{"formula": "melt-quenched amorphous InGaZnO₄ (quench rate 270 K/ps)", "case": "O atom (of those within 4 Å) whose 1s level changes most at interstitial H (charge -1)", "xc": "LAK ΔSCF on r2SCAN geometries", "remark": "not checked against measurements; a learned potential made the glass; without the cell's charged background, about 0.2 eV higher per unit of positive charge; some sites aren't minima in HSE06; some sites include a lasting rearrangement of the glass; most sites probably have a lower form", "core-level O 1s binding-energy shift (relative to its element's mean in the defect-free film, mean over 32 sites) [eV]": -0.24, "core-level O 1s binding-energy shift (relative to its element's mean in the defect-free film, lowest of 32 sites) [eV]": -1.22, "core-level O 1s binding-energy shift (relative to its element's mean in the defect-free film, highest of 32 sites) [eV]": 0.45, "core-level O 1s binding-energy shift (relative to its element's mean in the defect-free film, mean over the 3 sites where it's bonded to 1 Ga and 3 Zn) [eV]": 0.09, "core-level O 1s binding-energy shift (relative to its element's mean in the defect-free film, mean over the 6 sites where it's bonded to 2 In and 1 Ga) [eV]": -0.17, "core-level O 1s binding-energy shift (relative to its element's mean in the defect-free film, mean over the 3 sites where it's bonded to 1 In and 2 Ga) [eV]": -0.12}